We ran rev-vdW-DF2 on atomic Cl adsorbed on Si-terminated RhSi(011) (MnP structure type, axes b < a < c) (1.58 nm² of surface per periodic cell) (remark: the surface itself rearranges; at best metastable in rev-vdW-DF2; may be far too high, as forms that rebuild the surface were set aside) and found that its surface work function at 10.7 adsorbates/nm² is 5.93 eV, its mean atoms-in-molecules (Bader) net charge per adsorbate at 10.7 per square nanometre is -0.56 e, its surface work function at 11.4 adsorbates/nm² is 5.95 eV and its mean atoms-in-molecules (Bader) net charge per adsorbate at 11.4 per square nanometre is -0.54 e.